Calculated properties

Crystal  Space group  System  Theory  Remark  Result
the reaction Ru(Me-amd)2(CO)* → Ru(Me-amd)(CO)* + Me-amd* on Ru(0001)  -  Me-amd: N,N'-dimethylacetamidinate  RPBE//rev-vdW-DF2  -  activation energy (Ea) relative to the adsorbed reactant state 0.07 eV
clean RuAl(110) slab  -  intact adsorbed tBuNH2, coverage 1.00 per nm²  r2SCAN on r2SCAN+rVV10 geometries  -  work function of the adsorbate-covered surface 3.55 eV
monoclinic ZrO2  P21/c  Ti on Zr's site next to a vacancy of Zr, in the lowest form on its migration path  DFT (PBEsol)  a rival form or path lies close; not checked against measurements  lowest eigenvalue of the elastic dipole tensor in charge state -4, with the Fermi level at the VBM (positive for lattice expansion) -1.6 eV; intermediate principal double-force moment of the defect (elastic dipole, positive = expansive), charge -4, Fermi level at the top of the valence band 3.4 eV; maximum eigenvalue of the elastic dipole tensor Pij for q = -4 and EF = E_VBM (positive = expansive) 17.8 eV
a free-standing (011) film of 12 cation layers cut from polar orthorhombic (Pca21) HfO2  -  polar axis c, with 3 H2O taken up on each face and 1 × (H⁺ taken off on the positive face and H⁺ added on the negative face) per 37 Å² cell  PBEsol on r2SCAN+rVV10 geometries  not checked against measurements; some molecules are loosely bound and turn easily; sensitive to the arrangement of H  ΔE_vac (P+ surface minus P− surface) -0.01 eV
low-density amorphous structure of InGaZnO4 at 4.75 grams per cubic centimetre  -  O atom (bonded to 2 Ga and 1 Zn; 3.89 Å from the defect) at interstitial H (charge +1; as a hydroxyl; nearest metals Ga at 2.4 Å, Ga at 2.6 Å, Zn at 2.7 Å, Zn at 2.9 Å and In at 3.2 Å)  r2SCAN meta-GGA  such values missed their lab check; a learned potential made the glass  nuclear quadrupole coupling constant C_Q of ¹⁷O 3.42 MHz; asymmetry ηQ of the quadrupole coupling tensor 0.59
amorphous Ga2O3  -  O atom (bonded to 3 Ga; 3.29 Å from the defect) at an O vacancy (charge +2; the missing O was bonded to 2 Ga; nearest metals Ga at 2.4 Å, Ga at 2.7 Å, Ga at 3.0 Å, Ga at 3.3 Å and Ga at 3.5 Å)  HSE06 on r2SCAN geometries  such values missed their lab check; a learned potential made the glass  nuclear quadrupole coupling constant C_Q of ¹⁷O 5.99 MHz
hydroxylated (0001) surface of α-Al2O3 at a bridging OH coverage of 15.3 nm⁻²  -  band of the O-H stretch of hydrogen-bonded OH bonded to two Al and Hf (2 modes per cell) at the reacting site after the step O-H* + Hf(MeCp)2Me(OMe) → O-Hf(MeCp)2(OMe)* + CH4, 1.4 nm² cell  r2SCAN+rVV10  such values missed their lab check in r2SCAN+rVV10; the product may have lower forms  lowest harmonic frequency in the band 3448 1/cm; harmonic vibrational frequency of the band's highest mode 3463 1/cm
Ir  Fm-3m  in uniaxial strain normal to (100), lateral lattice held  r2SCAN meta-GGA  -  deformation energy ΔE at 1.2% strain in tension 4.0 meV/atom; deformation energy ΔE at 3% strain in tension 23.9 meV/atom; deformation energy ΔE at 6% strain in tension 89.4 meV/atom; deformation energy ΔE at 9% strain in tension 187.5 meV/atom
amorphous multicomponent oxide with In, Ga and Zn cations in a mole ratio of 1:1:2  -  In atom (neighbours O at 2.06, 2.08, 2.19 and 2.26 Å; H at 1.81 Å; nearest metal Zn at 2.85 Å; 1.81 Å from the defect) at an O vacancy holding two H (charge +1; as two H on metals; the missing O was bonded to 1 In and 3 Zn; nearest metals Zn at 1.8 Å, Zn at 2.1 Å, In at 2.1 Å, Zn at 2.6 Å and Zn at 3.5 Å)  HSE06 on r2SCAN geometries  a learned potential made the glass; this method's Ga and In couplings were 30 to 70% too small in two measured radicals; the isotropic part lacks core polarization; this form is never the stable one in HSE06  a_iso(¹¹⁵In) 256 MHz; principal ¹¹⁵In hyperfine coupling constant of least magnitude 222 MHz; intermediate-magnitude principal value of the ¹¹⁵In hyperfine tensor 227 MHz; ¹¹⁵In A-tensor principal value (largest by absolute value) 319 MHz
a-In-Zn-O (cation ratio In:Zn = 1:1)  -  O atom (bonded to 1 In and 3 Zn; 3.46 Å from the defect) at an O vacancy (charge +2; the missing O was bonded to 3 In and 1 Zn; nearest metals Zn at 2.1 Å, In at 2.4 Å, In at 2.6 Å, In at 2.7 Å and Zn at 2.8 Å)  r2SCAN meta-GGA  such values missed their lab check; a learned potential made the glass  nuclear quadrupole coupling constant C_Q of ¹⁷O -1.59 MHz; asymmetry ηQ of the quadrupole coupling tensor 0.38
(101) surface of α-cristobalite SiO2 with a single-silanol density of 4.9 nm⁻²  -  C atom (in C4H14N3Sn; bonded to 3 H and N; one of 4 alike) of the adsorbed product of the step O-Sn(NMe2)3* + NH3 → O-Sn(NH2)(NMe2)2* + HNMe2 (earlier: Sn(NMe2)4 binds at O-H and loses NMe2 as HNMe2), coverage 0.61 per nm²  HSE06 ΔSCF on r2SCAN+rVV10 geometries  its lab check passed, but had no case like this; the product may have lower forms  binding energy Eb of the carbon 1s level with respect to the vacuum level of the surface without adsorbates (calibrated to one measured line) 291.37 eV
Mo2N(001) slab (β phase, Mo/N termination) with Mo(NH3)Cl3 adsorbed  -  -  rev-vdW-DF2  some starts fell apart, so it may be short-lived  shortest adsorbate-surface Mo-Mo bond length 2.30 Å; minimum adsorbate–surface Cl–Mo distance 2.44 Å; longest intra-adsorbate Mo-Cl bond length 2.85 Å; adsorbate Mo–N bond length 2.25 Å; longest intra-adsorbate N-H bond length 1.03 Å
Zr2Al  I4/mcm  r2SCAN structure  PBEsol + Boltzmann transport with a constant relaxation time  the same calculation in r2SCAN missed its lab check on Hall coefficients for a constant mean free path  normal Hall coefficient at 295 K (low field along a, negative for n-type conduction) 1.47 ×10⁻¹⁰ m³/C; RH (ordinary, B → 0, B ∥ c, T = 295 K, negative if electron-like) 3.51 ×10⁻¹⁰ m³/C; ordinary Hall effect (OHE) coefficient averaged over orientations at 295 K (weak field, negative for electrons) 2.15 ×10⁻¹⁰ m³/C
Si-F cleavage by OH⁻(aq) in SiH3-F  -  3 further explicit waters, etchant at 1 mol/L, associative path  r2SCAN-D4/SMD//B3LYP-D4  this method missed its lab check; rough, as its top isn't a saddle  overall free-energy barrier ΔG‡ (25 °C, largest climb from the reactants or any earlier minimum) 29.4 kJ/mol; log10 of the per-bond transition state theory rate in s⁻¹ at 25 °C in 1 M etchant 7.6
*CF2O → *CFO + *F over Cu(111)  -  -  optB88-vdW//rev-vdW-DF2  not checked against measurements  reaction energy with each species adsorbed separately -0.39 eV
Si(100)-(2×1), with one OH and one H on each dimer, and every OH on the same side of the row  -  band of the symmetric C-H stretch of CH3 bonded to Si (3 modes per cell) at the reacting site after the step O-H* + SiMe3(NMe2) → O-SiMe3* + HNMe2, 1.2 nm² cell  rev-vdW-DF2  not checked against measurements; the product may have lower forms  infrared band strength per cell for out-of-plane polarisation 3.2 km/mol
Rh2Si  Pnma  rhodium vacancy defect (Vac_Rh), site of multiplicity 4 and symmetry .m., lowest such form found  r2SCAN + dilute-defect thermodynamics  this method missed its lab check on diffusion in compounds  E_f^eff (300 °C, stoichiometric) 1.41 eV; effective formation energy at 300 °C with 0.2 at.% excess Rh 1.88 eV; effective formation energy at 300 °C with 0.2 at.% excess Si 0.50 eV
a regular Zn-O bond near the interface of amorphous SiO2 on amorphous InGaZnO4  -  0.6 Å into the amorphous SiO2 from interface 1, total charge 0, reaction: among the atoms of Zn-O + NH3, a step that breaks In-O, In-O, Zn-O, Zn-O, Zn-O, Si-N and N-H and forms In-O, Zn-N, Zn-O, Zn-N and O-H  r2SCAN meta-GGA  one path at one site in one model; a more direct path may be much lower; may include a change elsewhere in the stack; not checked against measurements  activation barrier in the forward direction 4.10 eV; reverse reaction barrier 1.75 eV
gas-phase reaction Si(OCH3)3(CH2CH2CH3) + cyclo[OSiH2OSiH2OSiH2] → Si(OCH3)2(CH2CH2CH3)(OSiH2OSiH2OSiH2OCH3)  -  second reactant: a molecular model of a siloxane ring of three Si; surface modeled: silica  ωB97M-V//ωB97X-D3(BJ)  not checked against measurements; a lower saddle may exist  298 K enthalpy of the transition structure for elementary step 2 of 2 on the singlet PES relative to infinitely separated reactants 32.8 kJ/mol
sinoite (Si2N2O)  -  vacancy-hydrogen pair (Vac_Si–H_i), charge -2, spin 1/2, about C1 symmetry, nucleus: O with 2 Si at 1.62 to 1.63 Å, 2.7 Å from the atom with the most spin  r2SCAN on HSE06 geometries  in a test radical the isotropic part was over 25% off the all-electron value  isotropic ¹⁷O hyperfine constant A_iso -2.65 MHz; ¹⁷O anisotropic HFCC A_aniso (A∥ = A_iso + 2A_aniso) -1.96 MHz
dissociative (e,2e) reaction of gas-phase NbO2(OH) leading to neutral NbO(OH) and the O⁺ ion  -  -  r2SCAN-D4//ωB97X-D3(BJ)  not checked against measurements  minimum energy thermochemically required for the reaction at 0 K 20.53 eV
La2Ni5B4  C2/m  r2SCAN structure, axes b < c < a  r2SCAN+SOC + Boltzmann transport with a constant relaxation time  the same calculation in r2SCAN missed its lab check on Hall coefficients for a constant mean free path; so anisotropic that a polycrystal's value can lie far from the mean  ordinary Hall effect (OHE) coefficient averaged over orientations at 295 K (weak field, negative for electrons) -0.995 ×10⁻¹⁰ m³/C
tetragonal (P42/nmc) ZrO2 with S on 6.25% of the anion sites  -  stress-free, Zr32O60S4 cell  r2SCAN meta-GGA  not checked against measurements; the tetragonal cell is distorted, and is tetragonal only on average  orientationally averaged ε∞ 5.34
breakup of surface-bound CCHCHCHC into adsorbed CHCHCHC and a C adatom on the (111) face of rhodium already carrying 4.0 nitrogen atoms per square nanometer  -  1.01 nm² cell  RPBE//rev-vdW-DF2  not checked against measurements; the layer rearranges into a higher form than its reference, and a lower one may exist  reaction energy with each species adsorbed separately 1.25 eV
Mo(110)-(2×1) with 0.5 ML of O in threefold hollow sites  -  C atom (in C2H5Zn; bonded to 3 H and C) of reacted ZnEt2 (split into C2H5Zn (on Mo) and C2H5 (on Mo)), coverage 0.89 per nm²  r2SCAN ΔSCF on r2SCAN+rVV10 geometries  its lab check passed, but had no case like this; other products may be lower  C 1s binding energy (referenced to the Fermi level, calibrated to one measured line) 284.19 eV
Cl on O's site in amorphous In-Ga-Zn oxide (In:Ga:Zn = 2:1:2)  -  mean over sites, Fermi level at the conduction band minimum, against ½Cl2 and ½O2  HSE06 hybrid DFT  a learned potential made the glass; not checked against measurements; some of its traps are shallow in r2SCAN, and may ionise in a larger cell  E_f (q = -1) 3.57 eV
gaseous Nb(NtBu)(OH)2  -  name: (tert-butylimido)dihydroxoniobium  ωB97M-V without VV10//ωB97X-D3(BJ)  -  μ_tot 1.04 D
C2H5C5H4 overlayer on Al–Ir-terminated IrAl(110)  -  1.02 nm² cell  RPBE//rev-vdW-DF2  not checked against measurements; a forced packing, past saturation  average formation energy per adsorbate with respect to CH4 and H2 gases, 4.9 adsorbates/nm² 9.43 eV
a free-standing (001) film of 12 cation layers cut from rutile (P42/mnm) TiO2  -  bare  PBEsol on r2SCAN+rVV10 geometries  not checked against measurements  surface energy γ (mean of both faces) 1.33 J m-2; absolute value of the vacuum-level discontinuity across the film 0.02 eV
N_O in amorphous In-Ga-Zn-O (In:Ga:Zn = 4:2:3)  -  mean over 5 sites with 3 In + 1 Zn around the defect's anion, Fermi level at the conduction band minimum, against ½N2 and ½O2  HSE06 hybrid DFT  a learned potential made the glass; not checked against measurements, and a related check on crystals missed  E_f (q = -1) 4.15 eV
Ti(CH3)Cl3* + SiCl3* → Ti(CH3)Cl2* + SiCl4* on C54-TiSi2(111) (Si termination)  -  -  rev-vdW-DF2  this method puts whole depositions too far uphill; a pose that displaces a surface atom is lower  reaction energy with each species adsorbed separately 0.97 eV
Pt  Fm-3m  O–vacancy complex, O next to 3 Pt  r2SCAN meta-GGA  run without spin, though r2SCAN would give the crystal moments; rough, from a coarse k-mesh  relaxation volume 1.2 Å³